- α-cristobalite SiO2(101) with a single-silanol density of 4.9 nm⁻², band of the S-H stretch of SH bonded to Hf (one mode per cell) at the reacting site after the step O-Hf(OMe)3* + H2S → O-Hf(OMe)2(SH)* + MeOH (earlier: Hf(OMe)4 monomer binds at O-H and loses OMe as MeOH), 1.6 nm² cell: r2SCAN+rVV10 (remark: the product may have lower forms) ⟨d⟩ of the stretching bonds 1.341 Å, axial component of the bond's Cartesian interatomic force constant 25.6 eV/Å²
- AlN (P63mc) with Pb on 2.78% of the Al sites (1.3×10²¹ cm⁻³), periodic array of neutral dopants, at the undoped r2SCAN lattice, no spin-orbit coupling: TASK on r2SCAN geometries (remark: not checked against measurements) calculated center of gravity of the minority-spin in-gap impurity band relative to the valence-band maximum 3.66 eV, calculated lower edge of the minority-spin impurity band in the gap relative to the VBM 3.49 eV, calculated minority-spin in-gap impurity band maximum above the valence band edge 3.75 eV, band filling of the minority-spin impurity states in the gap 0.0 %, Pb contribution to the minority-spin impurity band in the band gap 36 %, proportion of the impurity-induced minority-spin gap states on the lead atom's nearest neighbours 53 %
- RuTi (Pm-3m), In migration by the vacancy mechanism, on Ti's site, paired with a vacancy of Ti, rich limits set by the pure elements or spontaneous vacancies, ignoring other compounds: optB86b-vdW on r2SCAN geometries (remark: the same calculation in r2SCAN missed its lab check; an upper bound; diffusion in real samples may be far faster) Ru-rich activation energy for diffusion via equilibrium vacancies 4.59 eV, Ti-rich activation energy for diffusion via equilibrium vacancies 6.12 eV
- non-crystalline HfO2 carrying 6.7 fluorine atoms per nm² of surface, C atom (bonded to 3 H and Si; one of 3 alike) of intact adsorbed SiMe3Cl, coverage 0.84 per nm²: HSE06 ΔSCF on r2SCAN+rVV10 geometries (remark: its lab check passed, but had no case like this; one small patch, and a learned potential made the glass; the surface is metastable, as it has a lower form) C 1s BE (vs. E_vac of the adsorbate-free surface, one-point calibration to experiment) 290.51 eV
- SiO2 on the polar faces of 4H-SiC, C atom (bonded to 4 Si at 1.87 to 1.88 Å; 3.2 Å from the defect's centre; 3.8 Å into the 4H-SiC from the interface at the Si face (0001) of 4H-SiC) at a C vacancy (charge 0; 6.4 Å into the 4H-SiC from the interface at the Si face (0001) of 4H-SiC) in a stack: HSE06 ΔSCF (remark: atoms' shifts narrowly missed their lab check; one small model of the interface) C 1s binding energy minus its average over interior sites of the 4H-SiC without the defect -0.12 eV
- V2N (P-31m), Li(i): r²SCAN QTAIM atomic charge q(Li) 0.74 e, local magnetic moment on Li 0 Bohr magnetons, V_rel 5.5 Å^3, shortest lithium-vanadium distance 2.17 Å, shortest lithium-nitrogen distance 2.17 Å
- Mo substituting for Si at the coincidence interface of Si-terminated CoSi2(111) with Ta-terminated WC-type TaN(0001), one solute atom per 0.86 nm², matched at 7:12 surface cells, rotated by 10.9°, TaN strained by -2.2% and -2.2%: r²SCAN (remark: this method missed its lab check; an idealized interface, with no sites tried inside the TaN; may depend strongly on the coverage; the conductor would break within itself first) ΔW_sep per solute atom (Rice-Wang), solute on the CoSi2 fracture surface, negative for embrittlement 0.05 eV, segregation-induced change in W_sep per unit area (solute staying on the CoSi2 fracture surface) 0.01 J/m2
- reaction TiBr4* + H* → TiBr3* + HBr* on Si/Ti-terminated C54-TiSi2(131) (axes a < b < c): r2SCAN+rVV10//rev-vdW-DF2 (remark: this method puts whole depositions too far uphill) energy of reaction with all species adsorbed separately 0.80 eV
- a-In–Ga–Zn–O with cation ratio In:Ga:Zn = 10:1:1, O atom (bonded to 4 In; 3.21 Å from the defect) at an O vacancy holding one H (charge +1; as H on metal; the missing O was bonded to 2 In and 1 Ga; nearest metals Ga at 2.0 Å, In at 2.3 Å, In at 2.7 Å, Zn at 3.7 Å and Ga at 3.8 Å): HSE06 on r2SCAN geometries (remark: such values missed their lab check; a learned potential made the glass) ¹⁷O quadrupolar coupling constant C_Q 2.67 MHz
- RhCl(CO)2 adsorbed on Al/Rh-terminated RhAl(110) precovered with 15.8 Rh per nm², 1.01 nm² cell: r2SCAN+rVV10//rev-vdW-DF2 (remark: the same calculation in rev-vdW-DF2 missed its lab check on clean surfaces; the surface itself rearranges) adsorption energy E_ads (negative = bound) -4.54 eV
- ordered Hf0.5Zr0.5O2 (Pc), Fe(Hf), polar orthorhombic phase, Hf and Zr in alternate (001) planes, charge +1, spin 5/2, about C1 symmetry, nucleus: Hf with 7 O at 2.02 to 2.29 Å, 4.07 Å from the atom with the most spin: HSE (remark: a lower, rearranged state exists) Voronoi spin population of the atom -0.011 electrons, p-orbital spin population in the atom's PAW sphere -0.001 electrons, d-orbital spin population in the atom's PAW sphere -0.010 electrons
- a-In–Ga–Zn–O with cation ratio In:Ga:Zn = 3:1:1, O atom (neighbours Ga at 1.82 Å (which has 4 O), In at 2.08 Å (6 O), In at 2.13 Å (5 O)), defect-free, quenched sample 6, 1 eV broadening, energy scale calibrated to ZnO's measured peak: LAK with a full core hole on r2SCAN geometries (remark: not checked against measurements; a learned potential made the glass) O K-edge absorption cross section at the 1st of 4 peaks 1.17 Mb, O K-edge XAS intensity at the top of peak 2 of 4 (as a cross section) 0.75 Mb, σ_peak (O K-edge XAS, peak 3 of 4) 0.72 Mb, oxygen K-edge X-ray absorption cross section at peak 4 of 4 0.56 Mb
- 4H-SiC, pair made of vanadium substituting for Si and As substituting for Si, on the hexagonal site of Si and the quasi-cubic site of Si, net spin 1 μB at charge +1 and 2 μB at charge 0: HISS mass-weighted displacement ΔQ between charge states +1 and 0 0.67 amu^½ Å, max. atomic displacement, +1/0 0.07 Å
- acetic acid adsorbed on β-Si3N4(0001) with 6.0 Cl and 6.0 NH per nm², coverage 0.67 per nm², intact: r2SCAN+rVV10 minimum H-bond length, adsorbate O-H···Cl (H···acceptor distance) 2.51 Å, maximum change in C–H bond length upon adsorption -0.006 Å, maximum change in C–O bond length upon adsorption -0.006 Å, maximum change in O–H bond length upon adsorption 0.003 Å
- bare copper (111) substrate, band of the C-H stretch of CH bonded to two C and Cu (4 modes per cell) at the reacting site after the step RuCp2 → Ru(C5H5)* + C5H5*, 0.9 nm² cell: GGA-PBEsol (remark: the product may have lower forms) ⟨d⟩ of the stretching bonds 1.094 Å
- gaseous CrCp(NH2), name: amido(cyclopentadienyl)chromium: binary-encounter-Bethe (BEB) theory on G0W0 levels//ωB97X-D3(BJ) (remark: not checked against measurements) total EI cross section (50 eV) 18.3 Å², total EI cross section (70 eV) 19.4 Å², total EI cross section (100 eV) 19.0 Å², total EI cross section (200 eV) 15.3 Å², total EI cross section (500 eV) 9.18 Å², total EI cross section (1000 eV) 5.62 Å²
- RuO4 adsorbed on fluorinated bixbyite In2O3(111), with 3.4 bridging F per nm², coverage 0.56 per nm², intact: r2SCAN+rVV10 net Bader charge of the adsorbate -0.11 e, change in vacuum level on adsorption -0.03 eV
- C5H4CH3(ads) layer on the Rh(100) slab, 1.82 nm² cell: rev-vdW-DF2 (remark: a forced packing, past saturation) eΦ at an adsorbate coverage of 3.3 per nm² 3.70 eV, average net Bader charge on each adsorbate at 3.3 nm^-2 -0.30 e
- bulk SrF2 crystal (Fm-3m), etch reaction SrF2(s) + 2 PEt3(g) → SrF2(PEt3)2(g): rev-vdW-DF2//r2SCAN+rVV10 (remark: only r2SCAN+rVV10 has a lab check's verdict) ΔE_rxn per atom removed (overall reaction) 2.76 eV
- NH + O → OH + N, all adsorbed, on Si-terminated HfSi(210) (axes b < c < a): optB88-vdW//rev-vdW-DF2 (remark: not checked against measurements) energy of reaction with all species adsorbed separately 1.07 eV
- monolayer MoS2 with an areal density of 2.9 nm⁻² of Cl substituted on the S sublattice, recoil ejection of Mo from the surface, kick along the outward normal to the Mo atom, which has 4 Mo-S and 2 Mo-Cl bonds to the surface and lies 1.90 Å below the highest atom, 1.40 nm² cell at 0 K, one trajectory after a recoil of 12.14 eV, the departing fragment being the kicked atoms with any ligands that hung on them, less any that have broken away: r2SCAN molecular dynamics E⊥ of the departing fragment at 10.57 fs 9.66 eV, E⊥ of the departing fragment at 24.7 fs 4.61 eV, E⊥ of the departing fragment at 45.03 fs 2.46 eV, E⊥ of the departing fragment at 69.27 fs 2.15 eV, E⊥ of the departing fragment at 94.61 fs 2.17 eV, E⊥ of the departing fragment at 115.48 fs 2.20 eV
- diamond-cubic Ge (Fd-3m), I on Ge's site: DD-RSH-CAM shortest I–Ge separation, defect charge -1 2.71 Å, Δr(I) from the lattice site, q = -1 1.06 Å
- the reaction Cu(P(CH3)3)(acac)* → Cu(P(CH3)3)* + acac* on Al-terminated θ-CuAl2(001) precovered with 1.6 acac per nm², 1.83 nm² cell, acac: acetylacetonate: r2SCAN+rVV10//rev-vdW-DF2 (remark: the same calculation in rev-vdW-DF2 missed its lab check on clean surfaces' barriers; the layer rearranges into a higher form than its reference, and a lower one may exist; any barrier to entering the layer is left out; only an estimate, as no saddle converged) transition-state level on the energy profile, with the gas-phase reactant as zero -3.72 eV
- the reaction SiH2I2* → SiH2I* + I* on Si-terminated tetragonal MoSi2(112) precovered with 6.5 Br per nm², 1.24 nm² cell: r2SCAN+rVV10//rev-vdW-DF2 (remark: the same calculation in rev-vdW-DF2 missed its lab check on clean surfaces' barriers; the layer has a lower arrangement that the search missed; the barrier may be too high, as the path starts above the reactants' lowest state; the surface itself rearranges; the layer rearranges into a higher form than its reference, and a lower one may exist) transition-state level on the energy profile, with the gas-phase reactant as zero 1.91 eV
- adsorbed H on I-precovered (6.7 nm⁻²) Ni-terminated δ-Ni2Si(100) (cell axes ordered b < a < c), 1.05 nm² cell: rev-vdW-DF2 (remark: this method missed its lab check on clean surfaces) formation energy relative to H2(g) -0.18 eV, adsorption energy relative to that on the clean surface (positive = destabilized) 0.09 eV
- aqueous-phase ligand exchange [Sn(SO4)(H2O)3] + SO4²⁻ → [Sn(SO4)2]²⁻ + 3 H2O, ligand, in any protonation state: sulfate: PBE0-D3(BJ)/SMD//B3LYP-D4 with no outer waters (remark: the same calculation in ωB97M-V/SMD missed its lab check; the method's mean absolute error on like measurements is 10.0 log units) log10 of the stability constant at 25 °C 9.1
- bare Ni(111) slab, Si atom (in SiH3; bonded to 3 H, and to 3 Ni of the surface) of the adsorbed product of the step SiH4 → SiH3* + H*, coverage 1.20 per nm²: r2SCAN ΔSCF on r2SCAN+rVV10 geometries (remark: its lab check passed, but had no case like this; the product may have lower forms) EB(Si 2p3/2) (EF = 0, calibrated to one experimental line) 99.76 eV
- aqueous oxidation of the Si-Si bond of SiH(NH2)2-SiH3 (a cluster model of silicon-rich nitride) by HO2⁻, 3 further explicit waters, etchant at 1 mol/L, multistep oxidation: r2SCAN-D4/SMD//B3LYP-D4 (remark: this method missed its lab check; probably overstates the barrier, as another protonated group would leave first) effective activation Gibbs energy at 25 °C (maximum rise above the lowest preceding minimum, reactants and off-path minima included) 23.4 kJ mol⁻¹, lg(k/s⁻¹) per bond from Eyring theory at 25 °C and c(etchant) = 1 mol/L 8.7
- amorphous Al2O3 on amorphous InGaZn4O7, O atom (bonded to 3 In at 2.07 to 2.15 Å; 2.4 Å from the defect's centre; 2.6 Å into the amorphous InGaZn4O7 from the interface) at an O vacancy (charge 0; 1.4 Å into the amorphous InGaZn4O7 from the interface) in a stack: HSE (remark: one small model of the interface) q_IAO(O) in the ground state -0.88 e
- ordered Mg0.75Cd0.25Te (P-43m), Si(Te), an ordered alloy: r2SCAN+rVV10 with HSE06 band edges zero-phonon energy for hole capture at a centre of charge -1 1.40 eV, dFC (hole capture, initial charge state -1) 0.44 eV, average phonon energy for hole capture in charge state -1 25 meV, lower-bound estimate of the Huang–Rhys parameter S for hole trapping in charge state -1 17.8, classical barrier height Eb for nonradiative h⁺ capture at q = -1 0.52 eV, 300 K emission peak width (FWHM) for capture of a VBM hole by the -1 charge state 0.37 eV
- c-BP, Si(i), charge +2: PBEsol (partly with r2SCAN force constants) + T-matrix (remark: not checked against measurements; from a small supercell, whose images affect the defect strongly; the force constants are rough) lowest phonon scattering resonance frequency (sharp or broad) from phase-shift analysis 5.9 THz
- HCHO adsorbed on the Ru(0001) surface with 1.9 preadsorbed Cp ligands per nm², 1.59 nm² cell: rev-vdW-DF2 net Bader charge of the adsorbate -0.63 e, Δφ on adsorption 0.02 eV, largest harmonic frequency of the adsorbed species 2443 1/cm